Computed values

* HfSi2N4 [R3m, rhombohedral], (11-20) biaxial strain, ε = -1%: GFN1-xTB (tight binding) electron band mass 2.65 m_e
* YGa2Al3N6 [Cm, monoclinic]: DFT (PBE) cell volume per atom 12.1 Å3/atom